Computed values

Sc3CoC4 (Immm) / r2SCAN meta-GGA / DOS within ~0.2 eV of EF 0.341 states/eV per atom
(10-10) omega-phase titanium surface, film 12.9 angstroms in thickness / DFT-LDA / DOS within ~0.2 eV of EF 1.290 states/eV per atom
Janus PtSSe (#156), nanosheet, 5 layers thick / DFT-LDA (remark: doubtful) / DOS within ~0.2 eV of EF 0.175 states/eV per atom
PtIr, thin (010)-oriented layer, ~8 Å thick / LDA (VWN) / DOS within ~0.2 eV of EF 1.357 states/eV per atom
CuTi (#187) / DFT (PBE) / DOS within ~0.2 eV of EF 1.085 states/eV per atom / average Fermi velocity 2.904 10⁵ m/s
(001) Ti2GeSi3 surface (#13), film 8.6 angstroms in thickness / r2SCAN meta-GGA / DOS within ~0.2 eV of EF 0.610 states/eV per atom
(110) AlNiRuTi surface (#99), film 4.3 angstroms in thickness / DFT (PBEsol) / DOS within ~0.2 eV of EF 0.747 states/eV per atom
OsRhAl2 (Fm-3m), (110) surface, 16.9 Å film / DFT (PBE) (remark: doubtful) / DOS within ~0.2 eV of EF 0.453 states/eV per atom
(100) Ni2CoSi6 surface (#71), film 3.8 angstroms in thickness / DFT-LDA (remark: doubtful) / DOS within ~0.2 eV of EF 0.324 states/eV per atom
SnCu3 (#194) / DFT (PBE) / DOS within ~0.2 eV of EF 0.246 states/eV per atom
ReSSe (#164), nanosheet, 2 layers thick / PBE+D3(BJ) / DOS within ~0.2 eV of EF 0.625 states/eV per atom
TaNbB2 (Amm2), (010) surface, 4.9 Å film / DFT (PBEsol) / DOS within ~0.2 eV of EF 0.741 states/eV per atom
WSiC2 (P63mc), (11-20) surface, 7.8 Å film / DFT (PBEsol) / DOS within ~0.2 eV of EF 0.294 states/eV per atom
(100) PdRuGe2 surface (#4), film 9.7 angstroms in thickness / DFT (PBEsol) / DOS within ~0.2 eV of EF 0.336 states/eV per atom
NiAl4 (I4/m) / DFT (PBEsol) / DOS within ~0.2 eV of EF 0.400 states/eV per atom
NbTiO4 (#65) / optB88-vdW / DOS within ~0.2 eV of EF 0.608 states/eV per atom